DFT results

| compound | space group | case | lab value | theory | Debye temperature (elastic) [K] |
|---|---|---|---|---|---|
| CdK₂Sn | Cmcm, No. 63 | - | - | r2SCAN | 161.9 |
| Ag₂Al₈Ni₂RuW₃ | Fmmm, No. 69 | at the lattice parameters of RuW₃Ni₂Cu₂Al₈ | - | r2SCAN | 422.6 |
| CHf₃N₃Nb | Amm2, No. 38 | - | - | HSE06 | 552.6 |
| 3R-calcium digermanide | - | - | - | r2SCAN | 369.9 |
| Li (elemental lithium) | I4/mmm, No. 139 | - | Li (phase not stated): Debye temperature 344 K (limit as T approaches 0 K) | r2SCAN | 378.6 |
| TaCoNiAl5 | Pmm2 | - | - | HSE06 | 478.3 |
| Nb₂PdS₄ | C2/m, No. 12 | - | - | r2SCAN | 276.0 |
| VF₃ (vanadium trifluoride) | Pm3̄m, No. 221 | - | - | PBEsol | 546.6 |